DFT results

At the r²SCAN+rVV10 level, InTe (space group P6₃/mmc) shows an unscreened Drude plasma energy of 4.84 eV, a smallest principal Drude plasma energy ħω_p of 4.13 eV, a lowest volume plasmon energy Ep of 13.75 eV, a solar absorptance at zero transmittance of 52 %, a luminous transmittance T_lum for a 10 nm thin film of 29 % and a bandwidth of hyperbolic dispersion of 0.00 eV.
According to r²SCAN+rVV10, C₄H₁₄N₂O₆P₂Zn₂ (space group P2₁/c) has a modulus of elasticity in shear of 10.3 GPa, a Young's modulus E of 27.0 GPa, a Poisson ratio (ν) of 0.31, a D_calc of 2.39 g/cc, an inverse volume compressibility of 22.6 GPa and a universal anisotropy index A^U of 2.7.
At the r²SCAN+rVV10 level, Na₃Y₂USe₆ (space group C2/m) shows a ΔEf of -1.8 eV per atom.
According to DFT (r2SCAN), LaGa₂Al (space group Ama2) has a R(450 nm) of 60 %, a R(550 nm) of 62 %, a R(633 nm) of 67 % and a R(650 nm) of 66 %.
According to r²SCAN+rVV10 shifted to the HSE06 gap, C₃F₄ (space group Pbcn) has a refractive index in the long-wavelength limit of 1.54, an ε∞ of 2.36, a refractive index at a wavelength of 589 nm of 1.55, an optical birefringence (λ → ∞) of 0.019, a refractive-index anisotropy at 589 nm of 0.024 and an Abbe no. of 64.
According to r²SCAN+U+rVV10, Zn₂MnBr₆ (space group Ibam) has a highest spin moment in any atom-centred sphere of 4.45 Bohr magnetons.
According to DFT (r2SCAN), Ca₂Pd₃As (space group R3̄m) has an interband contribution to ε2 at 3 eV of 7.2 and an interband contribution to ε2 at 5 eV of 5.5.
According to DFT (r2SCAN), Cr₂Mn₃Ga (space group P4/mmm) has an EFG Vzz (Cr) of -0.16 ×10²¹ V/m², a quadrupole asymmetry parameter for chromium of 0.00, a Cr quadrupolar coupling constant CQ (absolute value) of 0.598 MHz, a Cr NQR frequency ν_NQR (highest line) of 0.299 MHz, an EFG Vzz (Ga) of -3.37 ×10²¹ V/m² and a quadrupole asymmetry parameter for gallium of 0.00.